{"formula": "Tl2AgBSe4", "sg": "P-1", "xc": "r²SCAN+rVV10", "ρ_calc [g/cm3]": 6.62, "decomposition energy (negative if stable) [meV per atom]": 45, "cohesive energy per atom [eV atom⁻¹]": 3.37}
{"formula": "CsAsS2", "sg": "P21/c", "xc": "DFT-r2SCAN", "ρ_calc [g/cm3]": 3.16, "decomposition energy (negative if stable) [meV per atom]": 27, "cohesive energy per atom [eV atom⁻¹]": 3.14}
{"formula": "double perovskite LiLa2SbO6", "xc": "DFT-r2SCAN", "ρ_calc [g/cm3]": 6.48, "decomposition energy (negative if stable) [meV per atom]": -11, "cohesive energy per atom [eV atom⁻¹]": 5.77}
{"formula": "tetragonal molybdenum monoboride", "xc": "DFT-PBE", "ρ_calc [g/cm3]": 8.53, "decomposition energy (negative if stable) [meV per atom]": -101, "cohesive energy per atom [eV atom⁻¹]": 6.79, "electronic DOS g(EF) [per eV per atom]": 0.33, "experimental value": "density = 8.77 g/cm³ (α, tetragonal, theoretical density)"}
{"formula": "NbSeBr", "sg": "R3m", "xc": "DFT-r2SCAN", "ρ_calc [g/cm3]": 5.75, "decomposition energy (negative if stable) [meV per atom]": 3, "cohesive energy per atom [eV atom⁻¹]": 4.53}
{"formula": "BaFeNiAs2", "sg": "P4/nmm", "xc": "DFT-PBE", "ρ_calc [g/cm3]": 6.53, "decomposition energy (negative if stable) [meV per atom]": 10, "cohesive energy per atom [eV atom⁻¹]": 4.11, "electronic DOS g(EF) [per eV per atom]": 0.79}
{"formula": "TlCrS2", "sg": "R-3m", "xc": "DFT-r2SCAN", "ρ_calc [g/cm3]": 6.41, "decomposition energy (negative if stable) [meV per atom]": 17, "cohesive energy per atom [eV atom⁻¹]": 3.70, "electronic DOS g(EF) [per eV per atom]": 0.02}
{"formula": "PtVO4", "sg": "I41md", "xc": "DFT-r2SCAN", "ρ_calc [g/cm3]": 8.30, "decomposition energy (negative if stable) [meV per atom]": 35, "cohesive energy per atom [eV atom⁻¹]": 5.27}